First-principles data

Task: estimate the BEEF-vdW result for a substitutional Ti impurity at the Zr site in Sn2ZrSc3N2 (No. 156) (substituted fraction x = 1/4) (remark: doubtful: it includes the strain energy of another functional's geometry).
Answer: substitution energy 0.37 eV

Q: What does r2SCAN give for WCa3N3 (No. 176)?
A: The formation energy is -1.03 eV per atom.